Computed values

Q: What does EAM (force field) give for TiAg (space group C2/m)?
A: The ΔE_mix vs. P63/mmc Ti and P63/mmc Ag is -9.801 meV/atom.